First-principles data

PBEsol + Kubo-Greenwood run on RuAl (ruthenium monoaluminide) (space group Pm-3m), random distribution of Ti on the Al sublattice, concentration 24% on the aluminum sublattice, 11.8 per 100 sites overall, frozen ions, orientationally averaged finished: residual resistivity = 35.2 μΩ cm, residual resistivity per defect concentration = 3.0 μΩ cm per % of sites
LDA + Kubo-Greenwood on PBEsol geometries run on CuAl2 (copper dialuminide) (space group I4/mcm), random distribution of Zn on the Al sublattice, concentration 37% on the aluminum sublattice, 24.8 per 100 sites overall, frozen ions, orientationally averaged finished: residual resistivity = 9.1 μΩ cm, residual resistivity per defect concentration = 0.37 μΩ cm per % of sites